Simulation summary

r²SCAN+rVV10 on rev-vdW-DF2 geometries run on bare α-Al2O3(0001) slab, ordered monolayer of the carboxylic acid C12H22O2 (R-COOH → RCOO* + H*, R = undec-10-enyl, H* on a surface anion), 2.56 molecules per square nanometre, with 1 in the computational cell (remark: not checked against measurements) finished: reaction energy per molecule (from the uncoated surface and the gas, negative if favourable) = -2.98 eV
BEEF-vdW on rev-vdW-DF2 geometries run on adsorbate-free Cu(100) surface, ordered monolayer of the alkyne C6H10 (R-C≡CH → RCC* + ½ H2, R = butyl), 5.26 molecules per square nanometre, with 2 in the computational cell (remark: not checked against measurements) finished: reaction energy per molecule (from the uncoated surface and the gas, negative if favourable) = -0.73 eV, work function of the uncoated surface = 4.74 eV
optB88-vdW on rev-vdW-DF2 geometries run on bare monoclinic HfO2(-111) substrate, ordered monolayer of the carboxylic acid C5H10O2 (R-COOH → RCOO* + H*, R = butyl, H* on a surface anion), 2.29 molecules per square nanometre, with 1 in the computational cell (remark: not checked against measurements) finished: reaction energy per molecule (from the uncoated surface and the gas, negative if favourable) = -3.14 eV
optB88-vdW on rev-vdW-DF2 geometries run on adsorbate-free Mo(110) surface, ordered monolayer of the phosphonic acid C12H27O3P (R-PO(OH)2 → RPO3H* + ½ H2, R = dodecyl), 4.77 molecules per square nanometre, with 1 in the computational cell (remark: not checked against measurements) finished: reaction energy per molecule (from the uncoated surface and the gas, negative if favourable) = -4.31 eV